First-principles data

Task: estimate the DFT (PBE) result for L1₀-ordered AgAu.
Answer: density 14.13 g/cm³, mean distance to the nearest neighbour 2.921 Å, mean distance from Au to its 12 nearest neighbours 2.937 Å and mean distance from Ag to its 12 nearest neighbours 2.937 Å

Q: What does DFT (PBEsol) give for the (010) surface of Bi2Sb2Se3Te3 [C2/m] (8.4 Å film)?
A: The mean distance to the nearest neighbour is 2.722 Å, the distance between the film's outermost nuclei is 7.961 Å and the shortest distance between two atoms is 2.625 Å.

Q: What does DFT (PBEsol) give for an arsenic dopant on a silicon site (As_Si) (site 1 of 4) in ZrTiPd2Si4 [Pm] (1-in-16 replacement)?
A: The density of states within about 0.4 eV of the Fermi level is 0.370 states/eV per atom.

Q: What does PW91 give for the (010) ordered MoGe0.5Si1.5 surface [Amm2] (9.1 Å thick) (remark: doubtful: it includes the strain energy of another functional's geometry)?
A: The surface energy is 1.97 J/m2.

Q: What does SCAN give for Sr2ZrSnO6 [I4/m]?
A: The volume is 13.6 Å³/atom.

Q: What does DFT (PBE) give for a neutral interstitial hydrogen atom (H_i) in R8 Ge [R-3] (+1% biaxial strain in the (0001) plane, 32-atom supercell)?
A: The density of states within about 0.4 eV of the Fermi level is 0.217 states/eV per atom.

Q: What does TPSS give for a neutral C vacancy (site 1 of 5) in Al4HfZrC5 [R3m] (33-atom cell)?
A: The density of states within about 0.4 eV of the Fermi level is 0.141 states/eV per atom.

Q: What does DFT (PBE) give for a cadmium dopant on an aluminum site (Cd_Al) in LaYAlGaO6 [R3] (1-in-4 replacement)?
A: The net spin moment of the cell is 0.928 μB and the largest spin moment on one atom is 0.070 μB.